rev-vdW-DF2 predicts that NbS2 (P-3m1) has a minimum optical phonon frequency ω_min at the Γ point (imaginary modes negative) of 223.1 1/cm. PBE+D3(BJ) gives matlockite-type BiOCl (+1% strain applied along the [001] axis) a minimum optical phonon frequency ω_min at the Γ point (imaginary modes negative) of 69.34 1/cm, an average high-frequency dielectric constant of 6.094, a directionally averaged long-wavelength refractive index of 2.469 and a linear birefringence (e-ray index minus o-ray index) of -0.293. Experimentally, unstrained BiOCl (P4/nmm) has a refractive index of 2.15 (at 589 nm, 298 K). Experimentally, unstrained BiOCl (bismoclite, P4/nmm) has a size of the birefringence of 0.03 (at 589 nm). GGA-PBEsol gives AuScAg2 (Fm-3m) a minimum optical phonon frequency ω_min at the Γ point (imaginary modes negative) of 122.2 1/cm. MACE-MPA-0 (machine-learned potential) predicts that HfWO4 (#7) has a minimum optical phonon frequency ω_min at the Γ point (imaginary modes negative) of 84.07 1/cm. GGA-PBEsol predicts that RuIrGeSi (#99) ((001) in-plane biaxial strain of -0.5%) has a minimum optical phonon frequency ω_min at the Γ point (imaginary modes negative) of 50.33 1/cm. SevenNet-l3i5+D3(BJ) (machine-learned potential) gives zincblende HfC (+2.4% strain applied along the [111] axis) a minimum optical phonon frequency ω_min at the Γ point (imaginary modes negative) of 475.9 1/cm. MACE-MPA-0+D3(BJ) (machine-learned potential) gives CdI2-type SnSe2 ((0001) in-plane biaxial strain of -2%) a minimum optical phonon frequency ω_min at the Γ point (imaginary modes negative) of 119.0 1/cm. PET-OMat-S (machine-learned potential) gives PbHgS2 (#115) a minimum optical phonon frequency ω_min at the Γ point (imaginary modes negative) of 25.54 1/cm. GGA-PBE gives cubic SrSnO3 (#221) a minimum optical phonon frequency ω_min at the Γ point (imaginary modes negative) of 54.68 1/cm, an average high-frequency dielectric constant of 4.423, a directionally averaged long-wavelength refractive index of 2.103 and a linear birefringence (e-ray index minus o-ray index) of 0.000. GGA-PBE predicts that La2PbSnO6 (#148) has a minimum optical phonon frequency ω_min at the Γ point (imaginary modes negative) of 73.84 1/cm. r2SCAN meta-GGA predicts that half-Heusler MgAuSn has a minimum optical phonon frequency ω_min at the Γ point (imaginary modes negative) of 132.9 1/cm. PET-OMat-S+D3(BJ) (machine-learned potential) predicts that RbCuTiN2 (P-4m2) has a minimum optical phonon frequency ω_min at the Γ point (imaginary modes negative) of 67.39 1/cm.